Calculations on ScPb2VO6 [#38] with LAK yield a calculated band-gap energy of 2.20 eV.
With PBE, we obtain for Cs2PbGeBr6 [#123] a calculated band-gap energy of 1.09 eV.
Calculations on GaAl5Sb6 [P3m1] with HSE06@PBE yield a calculated band-gap energy of 1.15 eV.
Calculations on InAlAsSb [R3m] with vdW-DF-C09 yield a calculated band-gap energy of 0.00 eV.